DFT results

At the r²SCAN+rVV10 level, Hf<sub>0.5</sub>Zr<sub>0.5</sub>O<sub>2</sub> (monoclinic, P21/c) (epitaxially strained to the (011) plane of the polar phase at 0% biaxial strain, in its own lowest-energy orientation, single Hf<sub>16</sub>Zr<sub>16</sub>O<sub>64</sub> SQS) shows a mean of the two in-plane normal stresses (positive in tension) of 10.6 GPa.

According to r²SCAN+rVV10, monoclinic P21/c Hf<sub>0.5</sub>Zr<sub>0.5</sub>O<sub>2</sub> with 12.5% cation-site Ga doping and 3.12% of O sites vacant for charge compensation (epitaxially strained to the (111) plane of the polar phase at 0% biaxial strain, in its own lowest-energy orientation, single Hf<sub>14</sub>Zr<sub>14</sub>Ga<sub>4</sub>O<sub>62</sub> SQS) (remark: the monoclinic phase is strongly distorted) has a mean of the two in-plane normal stresses (positive in tension) of 4.3 GPa.

According to r²SCAN+rVV10, the tetragonal (P42/nmc) phase of ZrO<sub>2</sub> doped with Gd on 12.5% of cation sites, with 3.12% of the O sites vacant for charge compensation (epitaxially strained to the (001) plane of the polar phase at 0% biaxial strain, in its own lowest-energy orientation, single Zr<sub>28</sub>Gd<sub>4</sub>O<sub>62</sub> SQS) (remark: the tetragonal cell is distorted, and is tetragonal only on average) has a mean of the two in-plane normal stresses (positive in tension) of 2.3 GPa.